Simulation summary

At the LAK ΔSCF on r²SCAN geometries level, an O atom (neighbours Ga at 1.85 Å (which has 4 O), Zn at 1.99 Å (4 O), Zn at 2.05 Å (4 O), Zn at 2.06 Å (4 O)) in In-Ga-Zn oxide (amorphous, 2:1:3 metal atomic ratio) (quenched structure 3, no defects) (remark: not checked against measurements; a learned potential made the glass) shows a ΔE_B(O 1s) with respect to the pristine-film O average of 0.69 eV.
At the HSE06 hybrid DFT level, Al on La's site next to Sr on La's site in hexagonal La2O3 [P-3m1] (charge 0, spin 1/2, about C1 symmetry, nucleus: La with 7 O at 2.33 to 2.70 Å, 2.63 Å from the atom with the most spin) (remark: a lower, rearranged state exists) shows an integrated spin magnetization in the atom's Voronoi volume of 0.013 electrons, a s-orbital spin population in the atom's PAW sphere of 0.001 electrons, an integrated p spin density inside the atomic PAW sphere of 0.010 electrons, a d-projected spin magnetization within the atom's PAW sphere of -0.002 electrons and a f component of the site's PAW-sphere spin magnetisation of 0.003 electrons.
At the r²SCAN ΔSCF level, C on O's site next to Ti on Hf's site in HfZrO4 [Pc] (polar orthorhombic phase, Hf and Zr in alternate (001) planes, charge +2, on the O site with 2 Hf at 2.04 to 2.13 Å and 1 Zr at 2.17 Å, atom: C with 2 O at 1.46 to 1.48 Å, 1 Ti at 1.98 Å and 1 Hf at 2.32 Å, part of the defect) (remark: such values missed their lab check) shows a C 1s core-level shift with respect to C_O in the -2 charge state of 5.58 eV, an initial-state component of the C 1s XPS chemical shift, referenced to carbon substituting for oxygen in the -2 charge state of 5.04 eV and a core-hole screening contribution to the C 1s binding-energy shift with respect to substitutional C_O with charge -2 of 0.54 eV.
At the HSE06 hybrid DFT level, the niobium-sulfur pair (Nb(Hf)–S(O)) in monoclinic HfO2 [P21/c] (charge 0, spin 1/2, on the O site with 3 Hf at a mean 2.08 Å, about C1 symmetry, nucleus: S with 1 Nb at 2.31 Å and 2 Hf at 2.38 to 2.53 Å, part of the defect, 2.31 Å from the atom with the most spin) (remark: the sign means little, as η is near 1) shows a ³³S NQCC of -7.30 MHz and a η_EFG of 0.94.
At the r2SCAN meta-GGA level, an O atom (bonded to 2 In and 1 Zn; to 2 In and 2 Ga without the defect; 3.24 Å from the defect) at an O vacancy holding one H (charge -1; as H on metal; the missing O was bonded to 1 In and 2 Ga; nearest metals Ga at 1.7 Å, Ga at 1.8 Å, In at 2.4 Å, Zn at 2.8 Å and Zn at 3.2 Å) in non-crystalline InGaZnO4 (remark: not checked against measurements; a learned potential made the glass; metals trap two of the electrons, and in HSE06 such forms are almost never as stable as charge +1; without the cell's charged background, about 0.2 eV higher per unit of positive charge; with the core hole its sign may differ) shows an initial-state oxygen 1s core-electron binding energy minus its mean value in the film without defects of -0.40 eV and an initial-state O 1s core-level binding energy shift relative to the same atom in the defect-free structure of -0.38 eV.
According to B3LYP-D4/C-PCM with 12 explicit outer waters, [Cu(C6H8N3O2)(H2O)] in aqueous solution (trigonal planar, singlet, ligand bound by 1 amine N and 1 ring N, protonated at ring N; ligand, in any protonation state: L-histidinate) has a d_av(Cu–N_ring) of 2.031 angstrom, an average Cu–N(amine) bond length of 2.055 angstrom, a Cu–water bond distance (avg.) of 2.026 angstrom, a number of solute–H···OH₂ hydrogen bonds to the outer waters of 3 and a n_HB accepted from outer-shell waters of 5.
According to PBEsol + non-self-consistent spin-orbit coupling on rescaled r²SCAN geometries, a free-standing 0.71 nm thick (111) film of Au [Fm-3m] (3 atomic layers thick, top surface covered by an ordered hydrogen overlayer at 6.8 atoms nm⁻², T = 300 K, current ∥ [1-21]) (remark: not checked against measurements) has a ballistic Landauer conductance per width of 6.90 G₀/nm, a Sharvin conductance per unit cross section G_Sh/A of 0.756 ×10¹⁵ S/m², an area-normalized ballistic conductance relative to bulk of 0.855, a conductivity normalised by its bulk value at the same constant τ of 0.621 and a G_bal/G_bal,clean along the same crystal direction of 0.821.
At the PBEsol on rescaled r²SCAN geometries level, the Cu-C pair (Cu on Rh's site and interstitial C) in Rh [Fm-3m] (supercell with 108 lattice sites) (remark: not checked against measurements) shows a binding energy of the lowest-energy configuration found (positive = attractive) of 0.150 eV.
At the rev-vdW-DF2 level, the band of the antisymmetric C-H stretch of CH3 bonded to C (4 modes per cell) at the reacting site after the step O-SiMe3* + AlMe2(OiPr) → O-AlMe(OiPr)* + SiMe4 (earlier: SiMe3(NMe2) binds at O-H and loses NMe2 as HNMe2) on α-cristobalite SiO2(101) with a single-silanol density of 4.9 nm⁻² (computational cell 1.6 nm² in area) (remark: such values missed their lab check in r2SCAN+rVV10; the product may have lower forms) shows an intensity-weighted band center in the harmonic approximation of 3013 cm-1.
According to RPBE at r²SCAN's lattice, a phosphorus substitutional on oxygen (P(O)) in OZn (charge 0, Cs symmetry, local vibrational mode: the highest of 3, in a phonon gap) (remark: its lab check passed, but had no case like this; may depend on the cell's size and k-points) has a vibrational frequency in the harmonic approximation of 355 cm-1.
According to transition-state theory on RPBE//r²SCAN+rVV10, the etch step (*Ge)(*GeH)2GeCl + HCl(g) → (*GeH)2GeCl2 + *GeH (HCl breaking the Ge-Ge back bond) on (110)-oriented germanium in which every top surface atom carries one H atom (simulation box with 1.36 nm² in-plane area) (remark: r2SCAN+rVV10 missed its lab check on barriers) has a log10 of the forward rate per vacant site (s⁻¹) from the gas at a reactant partial pressure of 1 Torr and 25 °C of -29.4, a log10 of the forward rate per vacant site (s⁻¹) from the gas at a reactant partial pressure of 1 Torr and 250 °C of -15.2 and a log10 of the forward rate per vacant site (s⁻¹) from the gas at a reactant partial pressure of 1 Torr and 600 °C of -7.5.
According to HSE06 hybrid DFT, a vanadium substitutional on zirconium in monoclinic O2Zr (charge 0, spin 1/2, about C1 symmetry, nucleus: O with 1 V at 1.87 Å and 2 Zr at 2.09 to 2.18 Å, 1.87 Å from the atom with the most spin) has a ¹⁷O HFC principal value A_ii (lowest in magnitude) of -8.41 MHz, an intermediate-magnitude principal value of the ¹⁷O hyperfine tensor of 8.86 MHz, an oxygen-17 hyperfine interaction tensor eigenvalue farthest from zero of 12.5 MHz and a core-polarisation term of the isotropic ¹⁷O HFCC of 0.74 MHz.
According to harmonic transition-state theory on optB88-vdW//rev-vdW-DF2, the conversion of surface-bound cyclo[C(CH3)CH(SiI2)CHCHCH] to surface-bound cyclo[C(CH3)CH(SiI)CHCHCH] and one iodine adatom on the scandium/silicon-terminated (010) face of ScSi (cell edges c < a < b) (remark: the same calculation in rev-vdW-DF2 missed its lab check on barriers; an adsorbate has partly split) has a base-10 logarithm of the per-site reverse rate constant in s⁻¹ at 300 °C and unit coverages of 9.1.
At the HSE06 on r²SCAN+rVV10 geometries level, polar orthorhombic (Pca21) Hf0.5Zr0.5O2 with Ba on 3.12% of the cation sites and compensating vacancies on 1.56% of the O sites (-3% biaxial strain relative to the polar phase's (111) plane, lowest-energy orientation for this phase, one Zr16Hf15BaO63 SQS cell) (remark: not checked against measurements) shows a computed band gap (counting any defect levels) of 5.39 eV.
According to ωB97X-D3(BJ), the gas-phase reaction MoCl5 + SiH3NHSiH3 → Mo(N(SiH3)2)Cl4 + HCl (second reactant: a molecular model of an imide bridge; surface modeled: silicon nitride) has a ΔS of reaction at 1 bar and 298 K of -45.1 J/(mol K).
According to harmonic transition-state theory on r²SCAN+rVV10//rev-vdW-DF2, the reaction (CH3)2NNH2* → CH3N(CH2)NH2* + H* on Mo(110) precovered with 1.7 PhEt per nm² (1.75 nm² cell, PhEt: ethylbenzene) (remark: the same calculation in rev-vdW-DF2 missed its lab check on clean surfaces' barriers; the search may have missed a lower arrangement of the layer; any barrier to entering the layer is left out; may be too fast, as any rise to the separated fragments isn't counted) has a decadic logarithm of the reactive sticking coefficient at 300 °C in the absence of blocking by the layer of 0.0.
At the HSE06 hybrid DFT level, an Cl-decorated As vacancy near the Al2O3 interface on the As-terminated In0.5Ga0.5As(001) surface (depth 1.1 Å in the In0.5Ga0.5As, upper As-terminated (001) face against Al2O3, interface 1) (remark: one site in one model; includes a wider rearrangement of the stack; its depth differs with its charge; not checked against measurements) shows a chlorine binding energy (positive when bound, relative to the free atom) for a charge-conserving reaction at q = 0 of 3.74 eV.
According to r²SCAN+rVV10, Zn/Mo co-substituted Pca2₁ ZrO2 (Zn on 6.25% of cation sites, Mo on 6.25% of cation sites) (zero stress, single Zr28Zn2Mo2O64 SQS cell, homogeneous polarization switching with polar and spacer layers interchanged) has a transition-state volume per cation of 34.06 Å³ and a computed band gap (at the transition state) of 2.15 eV.
At the rev-vdW-DF2 level, an ordered monolayer of the phosphonic acid C4H11O3P (R-PO(OH)2 → RPO3H* + ½ H2, R = butyl) on bare ZrN(100) surface (Γ = 4.77 molecules nm⁻², 1/cell) (remark: this kind of calculation missed its lab check; such changes were mostly too negative) shows a ΔΦ of 0.18 eV.
At the rev-vdW-DF2 level, the reaction Ti(N(CH3)2)2Cl2* + H* → Ti(N(CH3)2)2Cl* + HCl* on Si-terminated C49-TiSi2(021) (axes a < c < b) (remark: this method puts whole depositions too far uphill) shows a ΔE_rxn (species adsorbed separately) of 1.26 eV.
At the optB88-vdW//rev-vdW-DF2 level, N2H4* + F* → NH2NH* + HF* over Ir(111) at an F precoverage of 7.8 per nm² (slab area 1.03 × 10⁻¹⁴ cm² per cell) (remark: the same calculation in rev-vdW-DF2 missed its lab check on clean surfaces' barriers; a lower minimum lies just before the saddle) shows a transition-state energy relative to the separately adsorbed reactants of 0.65 eV.
According to r2SCAN meta-GGA, a Zn atom (neighbours O at 1.90, 1.92, 1.96 and 2.38 Å; nearest metal Zn at 2.58 Å; 2.24 Å from the defect) at an O vacancy (charge +2; the missing O was bonded to 4 Zn; nearest metals Zn at 1.6 Å, Zn at 1.9 Å, Zn at 2.2 Å, Zn at 2.5 Å and Zn at 3.1 Å) in Ga-Zn-O in the amorphous phase (Ga:Zn at. ratio 1:5) (remark: such values missed their lab check; a learned potential made the glass; includes a lasting rearrangement of the glass) has a C_Q(⁶⁷Zn) of 43.5 MHz and a quadrupolar asymmetry of 0.37.
According to transition-state theory on HSE06-D3(BJ)//r²SCAN+rVV10, the reaction O-H* + InEt3 → O-InEt2* + C2H6 (first ligand exchange) on hydroxylated rutile SnO2(110) with 4.7 terminal OH and 4.7 μ-OH per nm² (slab model with a 1.29 nm² lateral cell) (remark: r2SCAN+rVV10 missed its lab check on barriers; a lower path may exist; charge probably enters the slab's conduction band, so it's sensitive to the k-mesh and method; other bonds change too; sensitive to the slab's thickness) has a log10[k(100 °C)/s⁻¹], starting from the adsorbed state of 10.0, a log10[k(200 °C)/s⁻¹], starting from the adsorbed state of 10.6, a log10[k(300 °C)/s⁻¹], starting from the adsorbed state of 11.0 and a log10[k(400 °C)/s⁻¹], starting from the adsorbed state of 11.2.
At the r2SCAN meta-GGA level, an O atom (neighbours In at 2.09 Å (which has 6 O), In at 2.14 Å (5 O), In at 2.22 Å (5 O); 2.62 Å from the defect) at interstitial H (charge -1; as H on metal; nearest metals Zn at 1.7 Å, In at 2.0 Å, Zn at 2.5 Å, In at 3.1 Å and In at 3.3 Å) in amorphous In-Zn oxide (In:Zn = 2:1) (remark: not checked against measurements; a learned potential made the glass; usually not the lowest form at this charge; includes a lasting rearrangement of the glass; without the cell's charged background, about 0.2 eV higher per unit of positive charge; with the core hole its sign may differ) shows an initial-state oxygen 1s core-electron binding energy minus its mean value in the film without defects of -0.64 eV and an initial-state O 1s core-level binding energy shift relative to the same atom in the defect-free structure of -0.55 eV.
At the r2SCAN meta-GGA level, Ru [P63/mmc] (stretched equally in all directions within (11-20), thickness unconstrained) (remark: past the first instability in r2SCAN) shows a mean in-plane true stress σ_∥ (biaxial ε = 8%) of 39.4 GPa, a mean in-plane true stress σ_∥ (biaxial ε = 10%) of 44.0 GPa, a mean in-plane true stress σ_∥ (biaxial ε = 12%) of 46.7 GPa, a mean in-plane true stress σ_∥ (biaxial ε = 14%) of 47.6 GPa, a mean in-plane true stress σ_∥ (biaxial ε = 15%) of 47.2 GPa and a mean in-plane true stress σ_∥ (biaxial ε = 16%) of 41.8 GPa.
At the r²SCAN+rVV10 level, one Ar atom in amorphous HfAl2O5 (remark: not checked against measurements; a learned potential made the glass; in some cells counted from a lower form of the glass, or the top is approximate, as no saddle converged, or one of the path's saddles is unconfirmed, so the barrier may be too low, or a lower path may be missing) shows a median migration energy E_m of 5 model cells (deepest site to the peak of the lowest-barrier path across the glass) of 3.79 eV and an E_diff incl. ZPE (top of easiest path through the glass vs. lowest site, median of 5 cells) of 3.79 eV.
At the PBEsol on HSE06 geometries level, the lithium-lithium pair (Li(Mg)–Li(Mg)) in MgO (charge 0, spin 1, about D2h symmetry, nucleus: Li with 4 O at 1.99 to 2.12 Å, part of the defect, 2.38 Å from the atom with the most spin, mean of 2 alike) (remark: HSE06, which gave the structure, may spread the hole too far; not a gapped ground state in this method) shows a ⁷Li isotropic hyperfine coupling constant of -1.42 MHz, a dipolar HFCC A_dip of ⁷Li (A∥ = A_iso + 2A_dip) of -0.38 MHz, an e²qQ/h for ⁷Li of -0.03 MHz and an integrated spin magnetization in the atom's Voronoi volume of -0.001 electrons.
According to PBE0-D3(BJ)//ωB97X-D3(BJ), the bimolecular oxidative-addition reaction between Ru(CH2CHCH2)2(g) and H2O(g) producing RuH(CH2CHCH2)2(OH)(g) (remark: the same calculation in ωB97M-V missed its lab check on activation energies) has a H(TS) − H(separated reactants) at 298 K on the singlet (S = 0) surface of 30.9 kJ/mol.
At the dielectric-dependent r²SCAN hybrid on r²SCAN geometries level, interstitial N at the threading edge (a-type) dislocation in AlN [P63mc] (Burgers vector 1/3⟨11-20⟩, line along [0001], glide plane (1-100), core structure: 4 ring, one defect per 10.0 Å of line) (remark: the same calculation in r2SCAN missed its lab check in Si; may include the metastable core's own relaxation) shows a binding energy to the dislocation in charge state -1 (positive = attractive) of 5.67 eV.
At the PBEsol on HSE06+D3(BJ) geometries level, an O vacancy (charge 0; 5.1 Å into the amorphous HfO2 from the interface; nearest its centre are Hf at 2.0 Å, Hf at 2.1 Å and Hf at 2.2 Å) in a stack of amorphous HfO2 on monolayer MoS2 (remark: atoms' shifts narrowly missed their lab check; one small model of the interface) shows a defect-induced Hf 4f core-level binding-energy shift without final-state effects, for an individual atom 2.0 Å from the defect centre of -0.21 eV, a defect-induced Hf 4f core-level binding-energy shift without final-state effects, for an individual atom 2.1 Å from the defect centre of -0.20 eV, a defect-induced Hf 4f core-level binding-energy shift without final-state effects, for an individual atom 2.2 Å from the defect centre of -0.09 eV, a defect-induced Hf 4f core-level binding-energy shift without final-state effects, for an individual atom 2.3 Å from the defect centre of -0.19 eV, a defect-induced O 1s core-level binding-energy shift without final-state effects, for an individual atom 2.3 Å from the defect centre of 0.19 eV and a mean defect-induced chemical shift of the oxygen 1s binding energy (initial state, 2 atoms at 2.5 Å from the defect centre) of 0.17 eV.
According to DD-PBE0 on HSE06 geometries, the yttrium-zinc pair (Y(Al)–Zn(Al)) in sapphire (Al2O3) (charge +1, spin 1, about C1 symmetry, nucleus: O with 2 Al at 1.89 to 1.91 Å, 1 Zn at 2.05 Å and 1 Y at 2.12 Å, 2.61 Å from the atom with the most spin) (remark: the sign means little, as η is near 1) has a ¹⁷O quadrupole coupling constant of -3.44 MHz.
At the PBEsol + non-self-consistent spin-orbit coupling on rescaled r²SCAN geometries level, a free-standing 0.73 nm thick (110) film of Ta2Si [I4/mcm] (7 atomic layers, both faces Ta-terminated and cut 0.75 Å above the next Si layer) shows a N(E_F) of 0.559 states/(eV atom).